| Compound | Space group | Functional | Result |
|---|---|---|---|
| CaPb2S3 | I4/mmm | r2SCAN | E<sub>f</sub> -1.26 eV atom⁻¹ |
| TiCo<sub>5</sub>As | P4/mmm, No. 123 | optPBE-vdW | electronic density of states near the Fermi level (within about 0.2 eV) 1.337 states/eV per atom; DOS spin polarization near E<sub>F</sub> -57.95 %; maximum local spin moment 1.104 μ_B |